DFT results

| Crystal | Symmetry | Theory | Phonon energy below which half of the resistivity at 77 K lies [meV] |
|---|---|---|---|
| BiCu3Se4 | I-42m, No. 121 | DFT-r2SCAN | 6.8 |